Simulation summary

According to HSE06, Hg₃Ge₃Si₅O₁₇ (#1) has a calculated least direct gap of 2.77 eV.